First-principles data

| crystal | symmetry | case | functional | remark | result |
|---|---|---|---|---|---|
| Cr4F2O9Si2 | P321 | - | r2SCAN+U+rVV10 | - | shear modulus G 50 GPa; elastic modulus (E) 120 GPa |
| Al3Ge2LiNa6O12 | Pc | - | r²SCAN | - | hole polaron level depth (ε_pol − E_VBM) 2.28 eV; self-trapping energy of the hole polaron 1.11 eV |
| CsTh2As3 | P-3m1 | - | DD-RSH-CAM with spin-orbit coupling | - | computed energy gap 1.00 eV |
| (100)-oriented IrPaSi surface | F-43m | - | r²SCAN | may be polar | γ_surf 1.47 J/m^2 |
| Bi3CuZr2 | P-4m2 | - | r2SCAN+rVV10 | the magnetic order is undecided | maximum local magnetic moment 0.06 μB; magnetic polarization J 0.02 T; abs((N_↑ − N_↓)/(N_↑ + N_↓)) at EF 17 %; E(lowest non-FM order) − E(FM) 1 meV per magnetic atom |
| Ac2Hf2O7 | Fd-3m | - | HSE06 | - | net magnetic moment μ 0.00 μB per atom |
| MoS6Se2W3 | P63/mmc | - | r2SCAN+rVV10 | - | net magnetic moment μ 0.00 μB per atom |
| AlBaMg | P4/nmm | - | r²SCAN | - | shear modulus G 17 GPa; elastic modulus (E) 41 GPa |
| Cu2Ge3La2 | Cmcm | - | r²SCAN | - | shear modulus G 28 GPa; elastic modulus (E) 75 GPa |
| KLaTe2 | R-3m | - | HSE06 | - | computed energy gap 2.20 eV |
| K2O3Sn | Pnma | - | r2SCAN+rVV10 | - | shear modulus G 25 GPa; elastic modulus (E) 66 GPa |
| (111)-oriented Al2NbZn surface | P4/mmm | - | r²SCAN | - | γ_surf 1.26 J/m^2 |
| (001)-oriented BaP2Ru2 surface | I4/mmm | slab: large | BEEF-vdW, on RPBE's structures | - | E_ads(H) from BEEF-vdW 0.22 eV; E_ads(S) from BEEF-vdW -1.72 eV; BEEF-vdW adsorption energy of H relative to that of S 1.94 eV |
| HeLa2Ru4P4 | Pm | no spin | r²SCAN | - | formation energy per atom -0.95 eV atom⁻¹ |
| Ca3O12SiTa2Zn2 | I41/acd | - | r²SCAN | - | shear modulus G 72 GPa; elastic modulus (E) 182 GPa |
| Ta | Im-3m | - | r²SCAN | - | formation energy per atom 0.00 eV atom⁻¹ |
| SnTa3 | P4/nmm | - | r²SCAN | - | density 14.43 g cm⁻³; signed distance to the hull of all other phases (positive above) 134 meV per atom; cohesive energy (E_coh) 6.73 eV atom⁻¹; density of states at the Fermi energy 0.87 per eV per atom |
| MnFe2Al2 | Cmmm | - | r²SCAN | - | net magnetic moment μ 0.00 μB per atom |
| ordered Zr0.25Ti0.75Si | Pmmn | - | r²SCAN | - | net magnetic moment μ 0.00 μB per atom |
| LaNiO4 | P-1 | - | r2SCAN+U | - | density 5.74 g cm⁻³ |
| Ag39Te4 | P-42m | - | r2SCAN+rVV10 | - | bulk elastic modulus 88 GPa |
| CuHf4S8 | P3m1 | - | r²SCAN | - | volume per atom 21.2 Å³ per atom |
| CdH2O6V2 | Pnma | - | r²SCAN | - | maximum local magnetic moment 0.76 μB; magnetic polarization J 0.21 T; E(lowest non-FM order) − E(FM) 2 meV per magnetic atom |
| LiCuAl2S4 | P-4m2 | P on S's site | the study of a defect (r2SCAN, against HSE06's band edges, with one trapped carrier's self-interaction removed) | - | defect formation energy at mid-gap under the most favorable growth conditions 0.64 eV |